Calculations on originally bare RuO$_{2}$(110) in which 3.4 O per nm² were replaced by 2 Cl apiece (periodic surface cell, 1.18 nm² in area) with r2SCAN+rVV10 (remark: from a provisional projection; its electronic state is in doubt) yield a bond-averaged Cl-Ru ICOHP for added Cl atoms with Ru coordination number 2 of -2.85 eV and a mean ICOBI per Cl–Ru bond, added Cl with 2 Ru neighbors of 0.45. Calculations on Ru(0001) precovered with 1/4 ML O in hcp hollow sites (2×2) after adsorption of 15.9 Cl atoms per nm² (periodic surface cell, 1.01 nm² in area) with r2SCAN+rVV10 (remark: a rebuilt layer, which a real surface needn't reach; from a provisional projection) yield a bond-averaged Cl-Ru ICOHP for added Cl atoms with Ru coordination number 2 of -2.60 eV and a mean ICOBI per Cl–Ru bond, added Cl with 2 Ru neighbors of 0.43.